We ran r2SCAN on rhombohedral KTh2(PO4)3 (R-3c) and found that its net moment is 0.0 μB per atom.

When Co2ZnGa4Ge (Pm) is calculated with rev-vdW-DF2, the net moment is 0.0 μB per atom.